Calculations on Fe3 Ru1 Sc2 in R-3m with r²SCAN yield a per-atom electron population of the occupied Sc(3d) states of 1.9, an E_F-referenced center of mass of the occupied Sc 3d partial DOS of -1.68 eV, a per-atom electron population of the occupied Fe(3d) states of 6.7, an E_F-referenced center of mass of the occupied Fe 3d partial DOS of -2.42 eV, a per-atom electron population of the occupied Ru(4d) states of 7.5 and an E_F-referenced center of mass of the occupied Ru 4d partial DOS of -2.37 eV.
Calculations on Au2 Sn1 Y5 in I4/mcm with r²SCAN yield a N(E_F) with SOC of 0.96 per eV per atom.
Calculations on B4 Ba1 O12 V3 in P1 with r2SCAN+U yield an elastic constant C11 of 357 GPa, an elastic constant C12 of 115 GPa, an elastic constant C13 of 107 GPa, an elastic constant C22 of 270 GPa, an elastic constant C23 of 101 GPa and an elastic constant C33 of 251 GPa.
With r2SCAN + spin-orbit coupling, we obtain for B4 In1 Li1 O10 Sr2 in P21/c an energy separation of the spin-split valence bands of 0.00 meV, a valence-band spin-splitting coefficient α of 0.00 eV Å, a conduction-band spin splitting of 0.00 meV and a conduction-band spin-splitting coefficient α of 0.00 eV Å.
With HSE, we obtain for TlInGa2F8 in P-3m1 a computed minimum direct energy gap of 4.34 eV, a computed band gap with SOC of 4.22 eV and a computed min. direct gap (incl. SOC) of 4.25 eV.
Calculations on F12 Ge1 Rb6 in R-3 with HSE yield a computed band gap in one spin channel of 8.22 eV.
With r²SCAN, we obtain for In1 Na1 O1 S1 in Pmc21 a conduction-band effective mass along a of 0.28 mₑ, a conduction-band effective mass along c of 0.34 mₑ and an electron effective mass along [010] of 0.36 mₑ.
With r²SCAN, we obtain for Ca3Sn4 in Immm a N(E_F) with SOC of 0.38 per eV per atom.
With r2SCAN shifted to the HSE06 gap, we obtain for B3 Bi1 Cd4 O10 in Cm a long-wavelength refractive index of 1.96, an electronic part of the relative permittivity (ε_el) of 3.83, a refractive index at 589 nm of 2.00, a long-wavelength Δn of 0.046, a birefringence at a wavelength of 589 nm of 0.052 and an Abbe no. of 27.
With r²SCAN, we obtain for Pd3Pt4Cu in C2/m a Re(ε) at 633 nm of -21 and an imaginary permittivity ε″ at 633 nm of 21.
Calculations on xanthoconite (Ag3AsS3) with r²SCAN yield a zz component of the As electric-field-gradient tensor in its principal axis system of -17.6 ×10²¹ V/m², a quadrupole asymmetry parameter for arsenic of 0.07, a magnitude of C_Q(As) of 132 MHz and a highest As NQR frequency of 66.2 MHz.
With r2SCAN+rVV10, we obtain for InAlP2Se8 in P222 a formation energy per atom of -0.34 eV per atom.
Calculations on Cr1 O8 Sc2 Te1 in Cmmm with r2SCAN shifted to the HSE06 gap yield a computed E_onset − E_g of 0.23 eV, a direct absorption onset at α = 10 μm⁻¹ of 3.40 eV, an α_dir(589 nm) of 0.00 per μm and an ideal solar cell efficiency for a 0.5 μm thick absorber with direct absorption only of 6.8 %.
Calculations on C4 Zn1 Zr6 in Cmcm with r²SCAN yield a Bader volume averaged over Zr sites of 13.8 Å³, a Bader volume averaged over Zn sites of 24.1 Å³ and a Bader volume averaged over C sites of 15.1 Å³.
With r²SCAN, we obtain for Pd1 Ru1 Sc1 Zn1 in Pmmm a per-atom electron population of the occupied Zn(3d) states of 10 and an E_F-referenced center of mass of the occupied Zn 3d partial DOS of -6.93 eV.
With r²SCAN, we obtain for Pd4InAl3 in R-3m a reflectivity at 450 nm of 34 %, a reflectivity at 550 nm of 29 %, a reflectivity at 633 nm of 84 % and a reflectivity at 650 nm of 87 %.